With r2SCAN+rVV10, we obtain for α-cristobalite SiO2(101) (4.9 single silanols per nm²) with adsorbed ZrCl4 (associative (non-dissociative) adsorption at 0.61 nm⁻²) a shortest bond length between an Zr atom of the adsorbate and an O atom of the surface of 2.33 Å, a d_min(H···Cl) for O-H···Cl hydrogen bonds donated by the surface of 2.18 Å and a largest change in zirconium-chlorine bond length on adsorption of 0.128 Å.